Q: What does r2SCAN+rVV10 give for O3 Rb1 Sb1 (space group P6₃22)?
A: The D_calc is 5.19 g/cm^3, the decomposition energy (negative if stable) is 11 meV/atom and the atomisation energy per atom is 4.23 eV per atom.

Task: estimate the HSE06 hybrid DFT result for Ba4CeMn3(PO4)8 (space group C2/m) (remark: the magnetic order is undecided).
Answer: largest atomic magnetic moment 2.60 μ_B, J_s 0.05 T and energy of the lowest non-ferromagnetic order relative to the ferromagnetic state -3 meV per magnetic atom

Task: estimate the HSE06 hybrid DFT result for Ge1 Mg2 O6 Ti1 (space group R3).
Answer: net magnetic moment μ 0.0 μB per atom

Q: What does r2SCAN meta-GGA give for Al9 Ru16 Ta7 (space group Fm3̄m)?
A: The shear modulus of elasticity is 134 GPa and the Young's modulus is 342 GPa.

Task: estimate the r2SCAN meta-GGA result for Ir1 O47 Zr24 (space group P1).
Answer: net magnetic moment μ 0.0 μB per atom

Task: estimate the r2SCAN meta-GGA result for the (10-11) surface of Sc2VRe3 (space group R-3m).
Answer: surface energy 2.8 J m⁻²

Q: What does r2SCAN+D4 give for H4 O4 Si3 (space group I4̄2d)?
A: The net magnetic moment μ is 0.0 μB per atom.

Q: What does r2SCAN meta-GGA give for the (102) surface plane of manganese diboride (space group Pnma)?
A: The vacuum work function is 4.0 eV.
Measurements on MnB2 (P6/mmm) find a work function of 4.14 eV (thermionic constant term, thermionic emission).

Q: What does r2SCAN meta-GGA give for a neutral Cu vacancy defect (VCu) in Au3 Cu1 Ti4 (space group Pmmn)?
A: The change in net magnetic moment per vacancy is 1.36 μ_B.

Q: What does HSE06 hybrid DFT give for ZnZrN2 (space group R-3m)?
A: The net magnetic moment μ is 0.0 μB per atom.

Q: What does r2SCAN+rVV10 give for the (010) surface plane of Ag8 Ba3 S16 Si4 Sr1 (space group P222)?
A: The surface energy is 0.5 J m⁻².

Task: estimate the r2SCAN meta-GGA result for AlC8 (space group P6/mmm).
Answer: heat of formation 0.3 eV per atom

Q: What does r2SCAN meta-GGA give for RbGaC9Te2 (space group Fmmm)?
A: The net magnetic moment μ is 0.0 μB per atom.

Task: estimate the r2SCAN meta-GGA result for C2 In2 Mo2 Ti1 (space group P6₃/mmc).
Answer: K_0 166 GPa

Task: estimate the r2SCAN meta-GGA result for RhTi4Se8 (space group P-3m1) (remark: the magnetic order is undecided).
Answer: net magnetic moment μ 0.0 μB per atom

Task: estimate the G₀W₀@r2SCAN (with r2SCAN's spin-orbit coupling added) result for As2 S1 Se2 (space group C2/m).
Answer: calculated direct bandgap E_g,dir (G0W0 with SOC) 1.25 eV and calculated G₀W₀+SOC gap difference E_g(direct) − E_g(fundamental) 0.14 eV